Simulation summary

DFT (r2SCAN) gives a Zn atom (bonded to 4 O; 3.68 Å from the defect) at an O vacancy holding one H (charge +1; as H on metal; the missing O was bonded to 1 In, 1 Ga and 1 Zn; nearest metals Ga at 1.9 Å, Zn at 2.3 Å, In at 2.6 Å, Zn at 3.0 Å and In at 3.5 Å) in amorphous phase of In-Ga-Zn-O with 4:2:3 cation stoichiometry (remark: not checked against measurements; a learned potential made the glass; without the cell's charged background, about 0.2 eV higher per unit of positive charge; with the core hole its sign may differ) an initial-state zinc 1s core-electron binding energy minus its mean value in the film without defects of -0.32 eV and an initial-state ΔBE(Zn 1s) vs. the same atom without the defect of -0.03 eV. HSE06 (relaxed in HSE06) gives low-density a-InGaZnO4 (5.53 g/cm³) with interstitial O (site forming a peroxide in charge state 0, one O bonded to Ga (1.87 Å) and Zn (1.95 Å), the other to two Zn (1.96 and 2.19 Å), Fermi level at the CBM, relative to ½O2) (remark: a learned potential made the glass; not checked against measurements, and a related check on crystals missed; one site in one model; the glass itself moved as HSE06 relaxed it) an energy required to form the defect in charge state -1 of -0.10 eV and an energy required to form the defect in charge state -2 of -1.03 eV.